Computed values

compound, system, theory, spin density integrated over the atom's Voronoi cell [electrons]
monoclinic hafnium dioxide, "substitutional carbon impurity at the oxygen site paired with a substitutional sulfur impurity at the oxygen site (C_O–S_O), charge +1, spin 1/2, on the O site with 3 Hf at a mean 2.08 Å and the O site with 3 Hf at a mean 2.08 Å, about C1 symmetry, nucleus: Hf with 6 O at 2.03 to 2.27 Å, 1 C at 2.25 Å and 1 S at 3.22 Å, 2.25 Å from the atom with the most spin", r2SCAN on HSE06 geometries, 0.011